## Mg4As2O (No. 139)
PBEsol results
E_f: -1.20 eV/atom

## BaInZn2Ge (No. 44)
PBEsol results
E_f: -0.36 eV/atom

## Hf2PtS4Te2 (No. 8)
rVV10 results
E_f: -0.97 eV/atom

## La2ZnO4 (No. 139)
HSE06 results
E_f: -2.87 eV/atom

## Ga3AlP2Sb2 (No. 160)
r2SCAN+SOC results
E_f: -0.31 eV/atom

## LaCo (No. 166)
PET-OMat-S (machine-learned potential) results
E_f: -0.13 eV/atom

## Si2STeSe2 (No. 8)
RPA@r2SCAN results
E_f: -0.47 eV/atom

## Sr4Te3 (No. 166)
HSE06 results
E_f: -1.63 eV/atom

## Hf6C (No. 162)
PET-MAD-S 1.6 (machine-learned potential) results
E_f: -0.29 eV/atom

## TlSiTe3 (No. 162)
r2SCAN+SOC results
remark: doubtful: it includes the strain energy of another functional's geometry
E_f: -0.11 eV/atom

## Sc4Bi3Te (No. 65)
HSE06 results
E_f: -0.98 eV/atom

## VMo3Ga2C2 (No. 156)
r2SCAN results
E_f: -0.27 eV/atom

## SbGa3P3As (No. 160)
r2SCAN+SOC results
E_f: -0.21 eV/atom

## TiTaAl4 (No. 38)
LDA results
E_f: -0.36 eV/atom

## PtPd2In (P4/mmm)
LDA results
E_f: -0.43 eV/atom

## NbTa2Mo (No. 216)
rSCAN results
E_f: -0.05 eV/atom

## BaCu2P2 (No. 139)
HSE06 results
remark: doubtful: it includes the strain energy of another functional's geometry
E_f: -0.53 eV/atom

## Cs5CuSbAs (No. 160)
PET-OMat-S (machine-learned potential) results
E_f: -0.32 eV/atom

## AlGaS2 (No. 8)
SG4 results
remark: doubtful: it includes the strain energy of another functional's geometry
E_f: -0.68 eV/atom

## Mg3Ta2NbPt6 (No. 65)
MS-PBEl results
E_f: -0.80 eV/atom

## Cs3KPt2H4 (No. 115)
WC results
E_f: -0.41 eV/atom

## Cu3Al (No. 139)
PBEsol results
E_f: -0.20 eV/atom
measured: Cu3Al (phase not stated): formation enthalpy -16.8 kcal/mol, or -0.182 eV/atom (298 K)

## CaLaCd2 (No. 225)
PBEsol results
E_f: -0.37 eV/atom

## Li2CoSnS4 (No. 121)
HSE06 results
E_f: -1.00 eV/atom